trigonal Mg5CaSb4 (space group P-3m1) by MS1 → effective mass of electrons 0.28 m_e
triclinic Hg2Ag4Si2Te5Se3 (space group P1) by PBEsol → effective mass of electrons 0.10 m_e
orthorhombic B2NP (space group Pmn21) by r2SCAN-L → effective mass of electrons 0.67 m_e
tetragonal Ga6InP7 (space group I-4m2) by BEEF-vdW → effective mass of electrons 0.09 m_e
hexagonal LiRbO2 (space group P63/mmc) by r2SCAN → effective mass of electrons 0.46 m_e
monoclinic GaAl3In2As4Sb2 (space group Cm) by HSE06 → effective mass of electrons 0.08 m_e
KNa2VO4 (space group I-42m) by HSE06 → effective mass of electrons 1.92 m_e
tetragonal V2ScYO8 (space group I-4) by r2SCAN → effective mass of electrons 2.15 m_e